crystal, space group, theory, formation enthalpy [eV atom⁻¹]
tetragonal NiPt5Ga2, No. 139, DFT (r2SCAN), -0.45